[r2SCAN+U] SrZnNiF6 in P-31c: hole mass (in the ab plane) = 31 m_e
[r2SCAN+rVV10] C32H30Cl4N4O4 in P-1, triclinic: electron effective mass = 3.90 m_e
[r2SCAN+rVV10] BaSrCuZn in R3m, rhombohedral: absorption of a small sphere in water (400 to 700 nm) = 49 μm²/μm³, absorption of a small sphere in water (700 to 1350 nm) = 5.9 μm²/μm³
[DFT (r2SCAN)] Cr4InGaN2 in P-6m2, hexagonal: quadrupole coupling size (Ga) = 53.5 MHz, highest NQR line (Ga) = 26.9 MHz, field gradient Vzz (N) = 0.59 ×10²¹ V/m², field gradient's asymmetry (N) = 0.18, quadrupole coupling size (N) = 0.291 MHz, highest NQR line (N) = 0.231 MHz
[DFT (r2SCAN)] VCrFe14 in Cmmm, orthorhombic: nearest neighbours (Fe–Fe) = 2.47 Å, nearest neighbours (Cr–Fe) = 2.49 Å, nearest neighbours (V–Fe) = 2.49 Å
[DFT (r2SCAN)] PtU2S4 in Fdd2, orthorhombic: calculated band gap = 0.20 eV
[r2SCAN+rVV10] C13H14OS in P-1, triclinic: formation energy = -0.10 eV/atom
[DFT (r2SCAN)] AgAu2Zn in Cmmm, orthorhombic: states at the Fermi level = 0.26 per eV per atom
[r2SCAN+U+rVV10] KLiFeCl4 in P21, monoclinic: field gradient Vzz (K) = -1.92 ×10²¹ V/m², field gradient's asymmetry (K) = 0.26, quadrupole coupling size (K) = 2.80 MHz, highest NQR line (K) = 1.41 MHz, field gradient Vzz (Li) = 0.028 ×10²¹ V/m², field gradient's asymmetry (Li) = 0.18
[r2SCAN+rVV10] C16H14IN5 in P21, monoclinic: electron density of states mass = 10 m_e, effective density of conduction states at 300 K = 8.3e+20 per cm³, distance to the next conduction band = 0.00 eV, hole mass = 11 m_e, hole density of states mass = 6.7 m_e, effective density of valence states at 300 K = 4.4e+20 per cm³
[DFT (r2SCAN)] Sc3SiN2 in P63/mmc, hexagonal: electrons per atom (filled shells, Sc 3d) = 1.6, band centre from the Fermi level (filled shells, Sc 3d) = -3.18 eV, electrons per atom (filled shells, Si 3p) = 3.0, band centre from the Fermi level (filled shells, Si 3p) = -2.57 eV, electrons per atom (filled shells, N 2p) = 4.2, band centre from the Fermi level (filled shells, N 2p) = -3.99 eV
[DFT (r2SCAN)] Fr2NaAl3F12 in R-3m, rhombohedral: field gradient Vzz (Al) = -2.81 ×10²¹ V/m², field gradient's asymmetry (Al) = 0.07, quadrupole coupling size (Al) = 9.97 MHz, highest NQR line (Al) = 2.99 MHz
[DFT (r2SCAN)] Y4Mg3 in I4/mmm, tetragonal: shear modulus = 22.6 GPa, Young's modulus = 57.5 GPa, Poisson ratio = 0.27, density = 3.50 g/cm³, hydrostatic bulk modulus = 41.7 GPa, universal anisotropy index = 4.7
[DFT (r2SCAN)] CaPdAs2 in Cmcm, orthorhombic: interband ε2 (3 eV) = 13, interband ε2 (5 eV) = 9.2
[DFT (r2SCAN)] MoRh2Zn2 in Cmmm, orthorhombic (remark: elastically unstable): elastic constant (C44) = -62.7 GPa, elastic constant (C55) = 73.3 GPa, elastic constant (C66) = 97.8 GPa
[DFT (r2SCAN)] ordered Mg0.75Zn0.25 in Cmcm, orthorhombic: volume = 20.0 Å³/atom
[r2SCAN+rVV10] Ba3LaSe4 in Cmmm, orthorhombic: formation energy = -2.33 eV/atom
[DFT (r2SCAN)] Mg5Ag5Ga2 in C2/m, monoclinic: width of hyperbolic range = 0.00 eV, mean interband ε2 from 800 to 2500 nm = 54
[r2SCAN+rVV10] MoO2ICl in Cc, monoclinic: electron effective mass = 0.68 m_e
[DFT (r2SCAN)] Pd2AuTe3 in P-3m1, trigonal: colour CIELAB (L*) = 86, colour CIELAB (a*) = 0.00, colour CIELAB (b*) = 0.00, colour CIELAB (C*) = 1
[DFT (r2SCAN)] Ca3Pd2Ga3Ge in P-62m, hexagonal: permittivity at 633 nm (ε1) = -0.35, permittivity at 633 nm (ε2) = 17
[hybrid DFT (HSE06)] Sr6GaN5 in P63/mcm: calculated band gap = 1.16 eV
[DFT (r2SCAN)] ErPS4 in I41/acd, tetragonal (remark: 4f levels left out): calculated least direct gap = 2.57 eV
[r2SCAN+rVV10 shifted to the HSE06 gap] N2O3 in P212121, orthorhombic: onset of direct absorption at 1 per μm = 2.81 eV, calculated onset above band gap = 0.07 eV, onset of direct absorption at 10 per μm = 2.92 eV, direct absorption at 589 nm = 0.00 per μm, efficiency of an ideal solar cell 0.5 μm thick by direct absorption = 5.4 %